Simulation summary

formula; space group; system; method; result
ZrCu2F8(001); I222, #23; Cu termination above 2 F; r2SCAN meta-GGA; local magnetic moment of the topmost Cu atoms 0.75 μ_B
WCrLa3O6S3(10-10); P6_3/m, #176; a half layer of Cr termination above S; r2SCAN meta-GGA; local magnetic moment of the topmost Cr atoms 2.52 μ_B